Calculated properties

IrRh5Pt4 (P4/mmm) by DFT (r2SCAN) => unit-cell parameter a 2.734 angstrom, c 19.31 angstrom
Mg3Y3Au2Ga (P-62m, hexagonal) by DFT (r2SCAN) => unit-cell parameter a 7.652 angstrom, c 4.025 angstrom, theoretical density 6.536 g/cm³, average nearest-neighbor distance 2.900 angstrom, shortest nearest-neighbor distance 2.757 angstrom